Simulation summary

Within r2SCAN+rVV10, La2OBr2 in P-3m1, no. 164 is found to have a calculated density of 5.86 g/cm3, a decomposition energy (negative if stable) of 169 meV per atom, a crystal binding energy relative to isolated atoms of 5.33 eV per atom and a DOS(E_F) of 0.05 per eV per atom.